Calculated properties

Meep, on r2SCAN with the gap of HSE06 predicts that MoCaSr2O6 (space group No. 14) has an efficiency of a flat lens's zone at 532 nm of 38.2 %.